BaPt2Bi2 [I4/mmm] / r2SCAN+rVV10 / V_zz(Pt) -7.10 ×10²¹ V/m² / η of the EFG at Pt 0.00
WFe3 [Immm] / r2SCAN with spin–orbit coupling / MAE/V 1.25 MJ/m³ / magneto-crystalline anisotropy energy E_MCA 0.13 meV per magnetic atom / magnetic anisotropy field H_K 2.2 T / magnetic hardness parameter 0.87 / theoretical maximum energy product 410 kJ/m³
a-Fe55Co20B25 (at.%) / DFT (r2SCAN) (remark: a learned potential made the glass) / Young's modulus 171.389 GPa
Zr8Pd3Au [P4/mmm] / DFT (r2SCAN) / V_zz(Au) -21.4 ×10²¹ V/m² / η of the EFG at Au 0.00 / absolute value of eQV_zz/h at the gold nucleus 283 MHz / Au NQR frequency ν_NQR (highest line) 141 MHz
Ba7Zr(BO3)6 [R-3], point defect Nb_Zr / r2SCAN with HSE06 band edges (remark: further charges may be stable) / E(0/+) - E_VBM 3.46 eV / E_CBM - E(0/+) 2.29 eV
Sr2Cu2ZnO2S2 [I4/mmm], point defect V_Zn[0], Zn-rich conditions / DFT (r2SCAN) / E_f (unrelaxed) 3.67 eV
Ir4Pt [Immm] / DFT (r2SCAN) / V_zz(Pt) 1.54 ×10²¹ V/m² / η of the EFG at Pt 0.95
2D heterostructure PbBi2Te4/HfS3 / HSE06 with a spin-orbit shift / calculated band gap E_g of HfS3 1.937 eV / calculated band gap E_g of PbBi2Te4 0.449 eV